PET-MAD-S 1.6 (machine-learned potential) gives a neutral Sb self-interstitial (Sbᵢ) in gallium aluminum antimonide (Ga₃Al₅Sb₈) [R3m, #160] (48-site supercell, all Δμ = 0 relative to the elemental phases) a formation energy of 3.57 eV.
DFT-PBEsol gives a neutral Ca antisite on the Pt site (Ca_Pt) (4-fold site) in calcium rhodium platinum silicide (Ca₂RhPt₃Si₄) [P4̄m2, #115] (40-site supercell, all Δμ = 0 relative to the elemental phases) a formation energy of 3.44 eV.
rVV10 gives a neutral vacant Zn site (Va_Zn) (site 4 of 5) in cadmium mercury zinc sulfide (Cd₂HgZn₅S₈) [P1, #1] (32-site supercell, all Δμ = 0 relative to the elemental phases) (remark: doubtful: it includes the strain energy of another functional's geometry) a formation energy of 3.78 eV.
DFT (r2SCAN) predicts that a neutral vacant Au site (Va_Au) (site 2 of 3) in intermetallic Pd₂Au₅Ag [Pbam, #55] (32-site supercell, all Δμ = 0 relative to the elemental phases) has a formation energy of 1.10 eV.
PET-MAD-S 1.6 (machine-learned potential) predicts that a neutral Sc antisite on the Y site (Sc_Y) in intermetallic YScInAl [P4mm, #99] (32-site supercell, all Δμ = 0 relative to the elemental phases) has a formation energy of 0.24 eV.
SevenNet-0 (machine-learned potential) predicts that a neutral Sb antisite on the Ru site (Sb_Ru) in filled skutterudite NdRu₄Sb₁₂ (34-site supercell, all Δμ = 0 relative to the elemental phases) has a formation energy of 2.02 eV.
OFR2 predicts that a neutral vacant Ni site (Va_Ni) in intermetallic Fe₇Ni [I4/mmm, #139] (32-atom simulation cell, Fe-rich chemical potentials) (remark: doubtful: it includes the strain energy of another functional's geometry) has a formation energy of 2.56 eV.
MACE-MPA-0 (machine-learned potential) gives a neutral Pd antisite on the Fe site (Pd_Fe) (next to 6 Ni, 2 Pd and 4 Pt) in intermetallic Fe₃Pt₄PdNi₄ [Pm, #6] (24-site supercell, all Δμ = 0 relative to the elemental phases) a formation energy of 0.46 eV.
DFT (LDA) gives a neutral vacant Nb site (Va_Nb) (site 2 of 3) in niobium tungsten chromium nitride (Nb₄WCr₃N₄) [Amm2, #38] (24-site supercell, all Δμ = 0 relative to the elemental phases) (remark: doubtful: it includes the strain energy of another functional's geometry) a formation energy of 3.73 eV.
HSE06+D3(BJ) gives a neutral vacant N site (Va_N) in Cl₄NV [P1̄, #2] (36-site supercell, all Δμ = 0 relative to the elemental phases) (remark: doubtful: it includes the strain energy of another functional's geometry) a formation energy of -1.80 eV.
PET-OMat-S (machine-learned potential) predicts that a neutral Pd-on-Ga antisite in ZrPd6Ga [P4/mmm] (32-atom cell, from the pure elements) has a formation energy of 1.92 eV.
DFT-PBEsol gives a neutral vacant P site (Va_P) in scandium phosphide (Sc₇P₃) [P6₃mc, #186] (40-atom simulation cell, Sc-rich chemical potentials) a formation energy of 0.72 eV.
DFT (r2SCAN) gives a neutral Pb antisite on the Se site (Pb_Se) in GeLi₂PbSe₄ [I4̄2m, #121] (32-site supercell, all Δμ = 0 relative to the elemental phases) (remark: doubtful: it includes the strain energy of another functional's geometry) a formation energy of 2.72 eV.
optB88-vdW predicts that a neutral vacant S site (Va_S) (site 3 of 4) in lead tin sulfide (PbSnS₂) [C2/m, #12] (48-site supercell, all Δμ = 0 relative to the elemental phases) (remark: doubtful: it includes the strain energy of another functional's geometry) has a formation energy of 2.54 eV.
hybrid DFT (HSE06) gives a neutral vacant Hf site (Va_Hf) (3-fold site) in hafnium titanium carbide (Hf₂Ti₆C₅) [Cm, #8] (26-site supercell, all Δμ = 0 relative to the elemental phases) (remark: doubtful: it includes the strain energy of another functional's geometry) a formation energy of 4.45 eV.
DFT (r2SCAN) predicts that a neutral Nb-on-Al antisite (site 2 of 2) in Nb12Al3Sn [Pmmm] (32-atom cell, from the pure elements) has a formation energy of 0.29 eV.
DFT-PBEsol predicts that a neutral vacant Ti site (Va_Ti) (site 3 of 3) in C₄Si₂TaTi₅ [P3̄m1, #164] (48-site supercell, all Δμ = 0 relative to the elemental phases) has a formation energy of 8.15 eV.
PET-OMAD-S (machine-learned potential) predicts that a neutral Si antisite on the Li site (Si_Li) in lithium iridium silicide (Li₂IrSi₃) [P6₃/mmc, #194] (36-site supercell, all Δμ = 0 relative to the elemental phases) has a formation energy of 1.68 eV.
DFT-PBEsol predicts that a neutral vacant Au site (Va_Au) (next to 10 Au and 2 Pt) in intermetallic PtAu₇ [Fm3̄m, #225] (32-atom simulation cell, Au-rich chemical potentials) has a formation energy of 0.83 eV.
DFT (r2SCAN) predicts that a neutral In vacancy in CuIn4AlO8 [F-43m] (28-atom cell, from the pure elements) has a formation energy of 3.08 eV.
BEEF-vdW gives a neutral Tl self-interstitial (Tlᵢ) in thorium thallium fluoride (ThTl₂F₆) [P6̄2m, #189] (27-site supercell, all Δμ = 0 relative to the elemental phases) (remark: doubtful: it includes the strain energy of another functional's geometry) a formation energy of 2.86 eV.
DFT (r2SCAN) predicts that a neutral N vacancy (3-fold site) in AlB4N5 [I-4] (30-atom cell, from the pure elements) has a formation energy of 5.85 eV.
DFT (LDA) predicts that a neutral vacant O site (Va_O) in AgNO₃ [R3̄c, #167] (30-site supercell, all Δμ = 0 relative to the elemental phases) (remark: doubtful: it includes the strain energy of another functional's geometry) has a formation energy of 1.64 eV.
DFT-PBEsol gives a neutral vacant Se site (Va_Se) (site 6 of 7) in Cd₇HgSe₇Te [Cm, #8] (32-site supercell, all Δμ = 0 relative to the elemental phases) a formation energy of 1.87 eV.
SOGGA gives a neutral vacant Ta site (Va_Ta) (next to 12 Mn and 4 Ta) in intermetallic TaMn₃ [P3m1, #156] (36-atom simulation cell, Ta-rich chemical potentials) (remark: not the ground state; doubtful: it includes the strain energy of another functional's geometry) a formation energy of 4.92 eV.
optB86b-vdW predicts that a neutral Sb antisite on the Ga site (Sb_Ga) in Al₂GaP₂Sb [Imm2, #44] (30-site supercell, all Δμ = 0 relative to the elemental phases) (remark: doubtful: it includes the strain energy of another functional's geometry) has a formation energy of 2.01 eV.
DFT (r2SCAN) predicts that a neutral vacant Si site (Va_Si) in Ge₁₁Si [C2, #5] (48-atom simulation cell, Si-rich chemical potentials) (remark: doubtful) has a formation energy of 2.68 eV.
DFT-PBEsol predicts that a neutral Co antisite on the Sb site (Co_Sb) (next to 2 Co) in cobalt gold antimonide (Co₃AuSb₁₂) [R3̄, #148] (32-site supercell, all Δμ = 0 relative to the elemental phases) has a formation energy of 2.18 eV.
DFT (LDA) gives a neutral Cu antisite on the Zn site (Cu_Zn) in intermetallic AuCu₂Zn [P4/mmm, #123] (32-site supercell, all Δμ = 0 relative to the elemental phases) (remark: doubtful: it includes the strain energy of another functional's geometry) a formation energy of 0.50 eV.
hybrid DFT (HSE06) gives a neutral Si vacancy (site 4 of 8) in GeSi4C2 [Cm] (42-atom cell, from the pure elements) (remark: doubtful: it includes the strain energy of another functional's geometry) a formation energy of -0.07 eV.
BEEF-vdW predicts that a neutral Sc vacancy (site 2 of 3) in Sc5ZrSb6 [C2/m] (48-atom cell, from the pure elements) (remark: doubtful: it includes the strain energy of another functional's geometry) has a formation energy of 2.50 eV.
r2SCAN+D3(BJ) predicts that a neutral vacant Ti site (Va_Ti) (next to 3 N) in BN₂Ti₄ [Cmcm, #63] (42-site supercell, all Δμ = 0 relative to the elemental phases) (remark: doubtful: it includes the strain energy of another functional's geometry) has a formation energy of 4.47 eV.